Crystal & System & Method & Remark & Result \\
\hline
amorphous HfO$_{2}$ with 6.7×10¹⁴ OH/cm² & reaction O-H* + Hf(NMe2)4 → O-Hf(NMe2)3* + HNMe2 (Hf(NMe2)4 = tetrakis(dimethylamido)hafnium) at a full inhibitor layer of pinacolborane (bound by HBpin + H* → BC6H12O2* + H2; 3.3 per nm²), less one molecule per cell,, 1.19 nm² periodic slab, gas held at 10 Pa & transition-state theory on rev-vdW-DF2//r²SCAN+rVV10 & not checked against measurements; a surface atom is drawn up, over an unknown barrier; an unconfirmed saddle; one patch of a glass that a learned potential made; with estimated vibrations & log10(k/s⁻¹) from the adsorbed state at 250 °C -18.1 \\
pristine TiN(100) & Mo(CO)6 adsorbed on a full inhibitor layer of hexafluoroacetylacetone (enol) (bound by Hhfac → C5HO2F6* + ½ H2; 2.8 per nm²), 1.78 nm² surface unit cell & r²SCAN+rVV10 & its electronic state is in doubt & d$_{min}$(O_molecule–H_inhibitor) 2.47 angstrom; height of the precursor's Mo relative to the undisturbed layer's topmost non-H atom 2.8 angstrom; Q$_{Bader}$(adsorbate) 0.00 e \\